[r²SCAN+rVV10] fluorinated α-phase Al₂O₃(0001) with 10.2 F per square nanometre, ligand transfer F* + Ga(NMe2)3 → NMe2* + GaF(NMe2)2, which hands NMe2 to a top Al atom (originally bonded to 2 O and 2 F), 1.37 nm² supercell (remark: this method missed its lab check on barriers; a higher saddle may lie on the way; a lower path may exist; the saddle may be that of another motion; the starting site has a lower form): Ea from the adsorbed state = 1.64 eV, saddle-point energy relative to the separated reactants = -0.75 eV, reverse reaction barrier with the products still adsorbed = 1.12 eV, maximum energy climb along the path through desorption, from any state to a later one = 2.47 eV
[HSE06-D3(BJ)//r²SCAN+rVV10] LiF(100), ligand transfer F* + CF3COOH → CF3COO* + HF, which hands CF3COO to a top Li atom (originally bonded to 5 F), 1.18 nm² cell (remark: r2SCAN+rVV10 missed its lab check on barriers; a lower path may exist; no saddle was found; the barrier may be largely the molecule's release from another site; the ligand ends on another atom): Ea from the adsorbed state = 0.92 eV
[ωB97M-V//r²SCAN+rVV10] beta-Si₃N₄ (0001) surface bearing 6.0 NH₂ and 6.0 NH per nm², etch step (*N)2(*NH)Si(NH2) + HCl(g) → (*N)2(*NH)SiCl + NH3(g) (HCl replacing NH2), 1.50 nm² supercell (remark: r2SCAN+rVV10 missed its lab check on barriers; a higher saddle may lie on the way; the saddle covers only a later part of the step): Ea from the adsorbed state = 1.76 eV, saddle-point energy relative to the separated reactants = 0.80 eV, maximum energy climb along the path through desorption, from any state to a later one = 1.76 eV
[HSE06-D3(BJ)//r²SCAN+rVV10 with a ωB97M-V cluster correction] H/Si(110) at a coverage of one H on every top-layer Si atom, etch step (*Si)(*SiH)Si(OH)2 + H2O(g) → (*Si)Si(OH)3 + *SiH2 (H2O breaking the Si-Si chain bond; once the site has reacted with 1 H2O), cell area 1.25 nm² (remark: r2SCAN+rVV10 missed its lab check on barriers): Ea (from the adsorbed state) = 1.80 eV, saddle-point energy relative to the separated-reactant asymptote = 1.37 eV, back-reaction barrier = 1.84 eV